| formula | case | theory | remark | magnetisation integrated within the MgF4 group's atomic spheres at t = 70.64 fs [μ_B] | magnetisation integrated within the MgF4 group's atomic spheres at t = 83.99 fs [μ_B] |
|---|---|---|---|---|---|
| MgO(100) with each replaced O exchanged for 2 F, 11.4 per nm², starting from the bare surface | recoil ejection of MgF4 from the surface, MgF4 kicked as a unit along the outward surface normal, shared ligands included, bound by 1 Mg-F and 7 F-Mg bonds, Mg 0.45 Å below the topmost atom, 1.41 nm² supercell, T = 0 K, one 23.88 eV recoil trajectory | r2SCAN molecular dynamics | the fragment may still share charge with the slab where its flight was stopped | 0.00 | 0.00 |